When ScSbO4 (space group I4_1md) is calculated with r2SCAN meta-GGA, the theoretical band gap is 2.00 eV.

When Mg3ZnO4 (space group Cmmm) is calculated with HSE06 hybrid DFT, the theoretical band gap is 5.29 eV.